DFT results

| compound | space group | method | remark | result |
|---|---|---|---|---|
| C20H18CdN2O10 | P-1 | HSE06 | - | calculated least direct gap 3.18 eV; calculated band gap with spin-orbit coupling 3.08 eV |
| SrGdAuTe3 | Cmcm | r²SCAN+rVV10 | - | electrons per atom (filled shells, Gd 5d) 2.0; electrons per atom (filled shells, Gd 4f) 7.1; band centre from the valence band top (filled shells, Gd 4f) -5.68 eV; electrons per atom (filled shells, Au 5d) 9.8; band centre from the valence band top (filled shells, Au 5d) -4.34 eV; electrons per atom (filled shells, Te 5s) 1.8 |
| RbKGa2H8 | R-3 | r2SCAN | - | field gradient Vzz (Rb) -1.07 ×10²¹ V/m²; field gradient's asymmetry (Rb) 0.00; quadrupole coupling size (Rb) 3.44 MHz; highest NQR line (Rb) 1.72 MHz; field gradient Vzz (K) 0.50 ×10²¹ V/m²; field gradient's asymmetry (K) 0.00 |
| Tl2MgMnCl6 | P21/c | r²SCAN+U+rVV10 | - | electrons per atom (filled shells, Tl 6s) 2.0; band centre from the valence band top (filled shells, Tl 6s) -2.79 eV; electrons per atom (filled shells, Tl 6p) 0.7; electrons per atom (filled shells, Mn 3d) 5.2; band centre from the valence band top (filled shells, Mn 3d) -2.58 eV; electrons per atom (filled shells, Cl 3p) 5.6 |
| Mg14SnSb | P-6m2 | r2SCAN | - | plasma frequency 4.95 eV; rms Fermi velocity 7.21 ×10⁵ m/s; resistivity times mean free path 15.3 ×10⁻¹⁶ Ω m²; lowest plasma frequency 4.53 eV; highest plasma frequency 5.69 eV; resistivity times mean free path along best axis 12.3 ×10⁻¹⁶ Ω m² |
| TiTa6W2 | C2/m | r2SCAN | - | colour CIELAB (L*) 75; colour CIELAB (a*) 3; colour CIELAB (b*) 1; colour CIELAB (C*) 3 |
| La3InSn4 | Fmm2 | r2SCAN | - | electrons per atom (filled shells, La 5d) 2.2; band centre from the Fermi level (filled shells, La 5d) -2.26 eV; electrons per atom (filled shells, La 4f) 0.2; band centre from the Fermi level (filled shells, La 4f) -1.26 eV; electrons per atom (filled shells, In 5s) 1.2; band centre from the Fermi level (filled shells, In 5s) -5.49 eV |
| Tl2AgAlCl6 | P-3m1 | r²SCAN+rVV10 | - | electron density of states mass 1.2 m_e; effective density of conduction states at 300 K 3.1e+19 per cm³; distance to the next conduction band 0.65 eV; hole mass 4.9 m_e; hole density of states mass 8.4 m_e; effective density of valence states at 300 K 6.1e+20 per cm³ |
| CaGdCuS3 | Cmcm | r2SCAN | - | nearest neighbours (Cu–S) 2.31 Å; nearest neighbours (Gd–S) 2.75 Å; nearest neighbours (Ca–S) 2.87 Å |
| Tl4GeSiSe6 | P1 | r²SCAN+rVV10 shifted to the HSE06 gap | - | refractive index at long wavelengths 2.85; electronic permittivity 8.12; refractive index at 589 nm 3.41; birefringence at long wavelengths 0.259; birefringence at 589 nm 0.632; onset of direct absorption at 1 per μm 2.10 eV |
| Ru2CrSb | Fm-3m | r2SCAN | - | bulk modulus 216 GPa |
| SrNbO3 | Cmcm | r2SCAN | - | absorption of a small sphere in water (400 to 700 nm) 19 μm²/μm³; absorption of a small sphere in water (700 to 1350 nm) 15 μm²/μm³ |
| GaVMo3S8 | R3m | r2SCAN | - | shear modulus 50.4 GPa; Young's modulus 128 GPa; Poisson ratio 0.27; density 4.74 g/cm³; hydrostatic bulk modulus 92.9 GPa; universal anisotropy index 0.10 |
| WMo3Te6Se2 | P3m1 | HSE06 | - | calculated band gap 0.41 eV |
| Y3Rh2AuZn3 | P-62m | r2SCAN | - | reflectance (450 nm) 54 %; reflectance (550 nm) 52 %; reflectance (633 nm) 56 %; reflectance (650 nm) 56 % |
| SrYAuSi3 | Fmmm | r2SCAN | - | permittivity at 633 nm (ε1) 13; permittivity at 633 nm (ε2) 17 |
| Ca3Pt5Al6 | Pmmn | r2SCAN | - | plasma frequency 3.93 eV; rms Fermi velocity 5.01 ×10⁵ m/s; resistivity times mean free path 17.0 ×10⁻¹⁶ Ω m²; lowest plasma frequency 1.98 eV; highest plasma frequency 5.31 eV; resistivity times mean free path along best axis 9.89 ×10⁻¹⁶ Ω m² |
| SrLa5In3 | P-62m | r2SCAN | - | mean Bader charge (Sr) 1.13 e; mean Bader charge (La) 0.92 e; mean Bader charge (In) -1.91 e |
| Ir3Se8 | R-3 | r2SCAN | - | states at the Fermi level 0.38 per eV per atom |
| Ti3Nb3Ge4 | Amm2 | r2SCAN | metallic, and in good metals electrons carry most of the heat | bulk over shear modulus 1.73; longitudinal sound speed 6.35 km/s; transverse sound speed 3.63 km/s; mean sound speed 4.03 km/s; Debye temperature 473 K; minimum lattice thermal conductivity 1.2 W/(m K) |
| CaPd2Au4 | I4/mmm | r2SCAN | - | calculated band gap with spin-orbit coupling 0.00 eV |
| Ca7CrN6 | Pbcn | r2SCAN | - | electron density of states mass 4.5 m_e; effective density of conduction states at 300 K 2.4e+20 per cm³; distance to the next conduction band of its spin 0.00 eV; hole mass 2.6 m_e; hole density of states mass 2.7 m_e; effective density of valence states at 300 K 1.1e+20 per cm³ |
| Sr2Pt7GaP3 | I-4m2 | r2SCAN | - | states at Fermi level with spin-orbit coupling 0.31 per eV per atom |
| Zr3Rh2Pd | Cmmm | r2SCAN | - | interband ε2 (3 eV) 9.5; interband ε2 (5 eV) 13 |